compound, symmetry, case, functional, remark, result
CoCu2Ni, #44, -, WC, -, net magnetization 0.48 μB/atom
CoPtRuSi6, #44, -, r²SCAN, doubtful: it includes the strain energy of another functional's geometry, formation energy per atom -0.39 eV per atom
TiCuAl2, Imm2, "+4.5% uniaxial strain along [010], other dimensions held", PBE, -, density of states within about 0.2 eV of the Fermi energy 0.874 states/eV per atom; mean carrier speed at the Fermi energy 3.423 10⁵ m/s; ΔE vs. the undeformed cell 18.25 meV/atom
Ag3Cu3N2, P-4m2, -, LDA, -, electron effective mass 0.62 m0